a-InGaZnO$_4$ obtained at a quenching rate of 3 K ps⁻¹, Zn atom (bonded to 4 O and 1 H; to 4 O without the defect; 1.97 Å from the defect) at interstitial H (charge -1; as H on metal; nearest metals Zn at 1.8 Å, Zn at 2.0 Å, Ga at 2.0 Å, Ga at 2.8 Å and Zn at 3.1 Å) by LAK on r2SCAN geometries (remark: such values missed their lab check; a learned potential made the glass; usually not the lowest form at this charge; the sign means little, as η is near 1) => quadrupole coupling C_Q of ⁶⁷Zn 20.9 MHz